[r²SCAN] AlCdSrF7 (space group P2_12_12, No. 18): ΔHf = -3.57 eV/atom
[r2SCAN+rVV10] NiTe7O15 (space group P1, No. 1): ΔHf = -1.05 eV/atom
[r²SCAN] BaFeTe3 (space group Pca21): ΔHf = -0.83 eV/atom
[r²SCAN] VBiO4 (space group P-43m, No. 215): ΔHf = -2.00 eV/atom
[r2SCANh] Be3N2 (space group Cmc2_1, No. 36): ΔHf = -1.01 eV/atom; vs measured: Be3N2 (Ia-3): formation enthalpy -1.168 eV/atom (298 K)
[r²SCAN] AgTcO5As (space group C2/c, No. 15): ΔHf = -1.24 eV/atom
[r²SCAN] VCu2O5 (space group Pnnm, No. 58): ΔHf = -1.44 eV/atom
[r²SCAN] Y3ScSi3 (space group R3c): ΔHf = -0.79 eV/atom